r2SCAN on r2SCAN+rVV10 geometries run on hydroxylated monoclinic ZrO2(-111), with 4.5 bridging OH per nm², surface O atom (bonded to Zr, and to Zr of the adsorbate; accepting an H bond from O; 0.3 Å above the adsorbate-free surface's top heavy atom) beside the adsorbed product of the step O-H* + Zr(NEtMe)4 → O-Zr(NEtMe)3* + HNEtMe, coverage 0.75 per nm² (remark: the product may have lower forms) finished: atoms-in-molecules (AIM) charge on O in the ground state = -1.23 e, final-state partial charge on O from Bader analysis, including the charge of the core hole = -0.77 e
r2SCAN run on Sc-alloyed GaN in the layered hexagonal phase (layers held flat, 16.7% Sc on cation sites, ordered in full columns along c), supercell of Ga40Sc8N48, σ_ij = 0 for all components finished: cell length a = 3.382 angstrom, cell parameter c = 4.623 angstrom
r2SCAN run on non-crystalline In–Ga–Zn oxide with [In]:[Ga]:[Zn] = 2:1:2, In atom (bonded to 5 O; to 6 O without the defect; 2.35 Å from the defect) at an O vacancy holding one H (charge +1; as H on metal; the missing O was bonded to 2 In and 2 Zn; nearest metals In at 2.1 Å, In at 2.3 Å, Zn at 2.5 Å, Zn at 3.1 Å and In at 3.7 Å) (remark: not checked against measurements; a learned potential made the glass; without the cell's charged background, about 0.2 eV higher per unit of positive charge; with the core hole its sign may differ) finished: initial-state ΔBE(In 1s) vs. the In mean in the defect-free film = 0.07 eV, initial-state In 1s core-level binding energy shift relative to the same atom in the defect-free structure = 0.23 eV
PBEsol + non-self-consistent spin-orbit coupling on rescaled r2SCAN geometries run on Mo (Im-3m), free-standing 1.42 nm thick (100) film, 9 atomic layers finished: g(E_F), electronic density of states per atom at the Fermi level = 0.895 states/(eV atom)
transition-state theory on HSE06-D3(BJ)//r2SCAN+rVV10 run on a-Si3N4 with 4.3 NH2/nm² and 4.3 NH/nm², reaction [C3H4F3S]* + MoO2Cl2 → Cl* + [C3H4F3S]MoO2Cl at a full inhibitor layer of CF3C2H4SH (bound by CF3C2H4SH + NH2* → C3H4SF3* + NH3; 3.4 per nm²), surface cell area 1.16 nm², p = 10 Pa (remark: not checked against measurements; from a constrained structure, not a true saddle; its edge-sharing tetrahedra may be unusually reactive; one patch of a glass that a learned potential made; the slab has a lower form; the true top may be higher; with estimated vibrations) finished: log10 of net reaction events per site per second at 250 °C, disregarding competing reactions = 0.4, log10 of net reaction events per site per second at 400 °C, disregarding competing reactions = 0.3, log10 of net reaction events per site per second at 550 °C, disregarding competing reactions = 0.2
r2SCAN+rVV10 run on perovskite SrTiO3 with 1 Zn for Ti and 2 La for Sr in 8 formula units, lowest arrangement found, stress-free, space group P1, pseudocubic axes a ≤ b ≤ c (remark: not checked against measurements; the cell is polar, so this may be a frozen ferroelectric's response; omits the quantum motion that keeps real SrTiO3 non-polar; includes local shifts around the defects) finished: P_ionic from formal oxidation states = 10.6 μC/cm2
HSE06 on r2SCAN geometries run on amorphous InGaZnO4 of low density (5.24 g/cm³), O atom (bonded to 1 In, 1 Ga and 1 Zn; 3.37 Å from the defect) at an O vacancy (charge +2; the missing O was bonded to 2 Ga and 1 Zn; nearest metals Zn at 1.7 Å, Ga at 2.6 Å, Ga at 2.8 Å, Ga at 3.6 Å and Ga at 3.7 Å) (remark: such values missed their lab check; a learned potential made the glass; includes a lasting rearrangement of the glass) finished: ¹⁷O quadrupole coupling C_Q (eQV_zz/h) = 5.22 MHz
transition-state theory on r2SCAN+rVV10 run on dimer-reconstructed Si(100)-(2×1) surface with each dimer atom capped by one H, etch step (*Si)2(*SiH)SiF + HF(g) → (*Si)(*SiH)SiF2 + *SiH (HF breaking the Si-Si back bond), 1.18 nm² surface cell (remark: this method missed its lab check on barriers) finished: log10 of the rate per vacant site in s⁻¹ for barrier crossing from the gas phase, 1 Torr and 25 °C = -15.4, log10 of the rate per vacant site in s⁻¹ for barrier crossing from the gas phase, 1 Torr and 250 °C = -7.5, log10 of the rate per vacant site in s⁻¹ for barrier crossing from the gas phase, 1 Torr and 600 °C = -3.1, log10 of the first-order rate constant in s⁻¹ for reaction of the adsorbed reactant at 25 °C = -11.7, log10 of the first-order rate constant in s⁻¹ for reaction of the adsorbed reactant at 250 °C = -1.4, log10 of the first-order rate constant in s⁻¹ for reaction of the adsorbed reactant at 600 °C = 4.1